First-principles data

1. C15H14N2 (Fdd2): r2SCAN+rVV10 mean electron mass 15.00 m_e
2. La4TeSeS2 (P2/m): r2SCAN+rVV10 width of hyperbolic range 0.08 eV, mean interband ε2 from 800 to 2500 nm 29
3. CdHg2Te3 (Cc): r2SCAN+rVV10 elastic constant (C46) -5.7 GPa
4. Pd2YCaP2 (P-3m1): r²SCAN mean interband ε2 from 800 to 2500 nm 12
5. AlGa3Zr4 (Pmm2): r²SCAN mean interband ε2 from 800 to 2500 nm 24
6. In2BiNaCl6 (P2_1/c): r2SCAN+rVV10 quadrupole coupling size (Bi) 36.0 MHz, highest NQR line (Bi) 5.75 MHz, field gradient Vzz (In) -0.98 ×10²¹ V/m², field gradient's asymmetry (In) 0.68, quadrupole coupling size (In) 18.3 MHz, highest NQR line (In) 2.93 MHz
7. CsCl-type uranium monobismuthide: r2SCAN+rVV10 magnetisation 0.64 T, spin polarisation at Fermi level 52 %
8. Co4Ba2Ge3As (Amm2): r²SCAN resistivity times mean free path along worst axis 116 ×10⁻¹⁶ Ω m²